{"compound": "MgZnS2", "space_group": "Cm", "method": "SevenNet-0 (machine-learned potential)", "volume [Å³ per atom]": 21.7}
{"compound": "strontium calcium telluride SrCa2Te3", "space_group": "Immm, no. 71", "system": "(010) surface plane, 12.8 Å thick film", "method": "r2SCAN", "computed band gap [eV]": 2.20}
{"compound": "Ta2Mo3 intermetallic", "space_group": "R-3m, no. 166", "system": "(0001) surface plane, 13.9 Å thick film", "method": "r2SCAN", "work function [eV]": 3.77}
{"compound": "high-pressure clinoenstatite (MgSiO3)", "space_group": "C2/c", "system": "C substituting for O (4-fold site), 1 in 24", "method": "TM", "computed widest gap near the Fermi level [eV]": 2.096, "computed gap between filled and empty levels [eV]": 2.096, "measured": "undoped MgSiO3 (enstatite, Pbca): band gap 8.8 eV (300 K, normal-incidence specular reflectance)"}
{"compound": "ordered AlP0.5As0.5 (110) surface", "space_group": "I-42d, no. 122", "system": "3.9 Å thick film", "method": "HISS", "electron affinity [eV]": 3.49}
{"compound": "LaTlI", "space_group": "P-3m1", "system": "sheet, 1 layer", "method": "GW (G₀W₀@PBEsol)", "computed band gap [eV]": 0.75}
{"compound": "rubidium sodium arsenide Rb2NaAs", "space_group": "Cmcm, no. 63", "method": "PBEsol", "volume [Å³ per atom]": 35.1}
{"compound": "Sn2SO3", "space_group": "R-3m, no. 166", "method": "mTASK", "mean electron effective mass [electron masses]": 0.38}
{"compound": "Sb6S2Se4Te3", "space_group": "P1", "system": "neutral Sb-on-Se antisite (site 1 of 4), 30-atom cell, from the pure elements", "method": "r2SCAN+D3(BJ)", "formation energy [eV]": 0.79}
{"compound": "Sn4GeTe5", "space_group": "C2/m", "system": "neutral Li interstitial, 30-atom cell, from the pure elements", "method": "rSCAN", "remark": "doubtful: it includes the strain energy of another functional's geometry", "formation energy [eV]": -0.30}
{"compound": "ZrAu2Al intermetallic", "space_group": "Fm-3m, no. 225", "system": "(110) surface plane, 4.6 Å thick film", "method": "HSEsol", "work function [eV]": 4.27}
{"compound": "barium bismuth tantalum oxide Ba2BiTaO6", "space_group": "R-3, no. 148", "system": "Co substituting for Ta, 1-in-4 replacement", "method": "r2SCAN", "net spin moment of the cell [μB]": 2, "largest spin moment on one atom [μB]": 2.354}
{"compound": "4Hb-TaSe2", "space_group": "P63/mmc", "system": "C substituting for Se (site 2 of 2), 1 in 24", "method": "SevenNet-0 (machine-learned potential)", "remark": "doubtful: it includes the strain energy of another functional's geometry", "substitution energy [eV]": 1.66}
{"compound": "Ti5CuNi2 intermetallic", "space_group": "I4/mmm, no. 139", "method": "WC", "remark": "doubtful: the average over energy may be far from the value at the Fermi level itself, and can even change the other way", "density of states within about 0.4 eV of the Fermi level [states/eV per atom]": 1.520}
{"compound": "W2CrS4Se2", "space_group": "P3m1", "system": "neutral Cr interstitial, 36-atom cell", "method": "r2SCAN+rVV10", "remark": "doubtful: the cells may be in different spin or electronic states, so their differences needn't come from the stated change", "net spin moment of the cell [μB]": 14, "largest spin moment on one atom [μB]": 3.868}
{"compound": "magnesium mercury zinc selenide MgHg2Zn2Se5", "space_group": "I-4m2, no. 119", "system": "(100) surface plane, 8.3 Å thick film", "method": "MS-B86bl", "ionization potential [eV]": 5.45}